Calculated properties

- monoclinic Zr₆AlGe in Cm: DFT (r2SCAN) (remark: the magnetic order is undecided) maximum magnetic moment on an individual atom 0.13 Bohr magnetons, absolute spin polarisation at the Fermi level 0.00 %, magnetic energy difference ΔE = E_other − EFM (lowest-energy other order) 3 meV per magnetic atom
- monoclinic GeV₃OS₄ in Pm: r2SCAN+rVV10 maximum magnetic moment on an individual atom 1.90 Bohr magnetons, magnetisation μ0M 0.00 T, absolute spin polarisation at the Fermi level 4 %, magnetic energy difference ΔE = E_other − EFM (lowest-energy other order) -37 meV per magnetic atom